Computed values

In the lab, Mg3N2 (Ia-3) shows a formation enthalpy of -461.2 kJ/mol (298 K) and a cohesive energy of 439.58 kcal/mol (0 K). When anti-La2O3-type Mg<sub>3</sub>N<sub>2</sub> is calculated with the RPA on formation and cohesion (on r2SCAN's orbitals), the formation energy in the random phase approximation is -0.80 eV/atom and the RPA atomization energy per atom is 3.53 eV/atom.
When hexagonal HoNiAl [P-62m] is calculated with the RPA on formation and cohesion (on r2SCAN's orbitals), the formation energy in the random phase approximation is -0.62 eV/atom.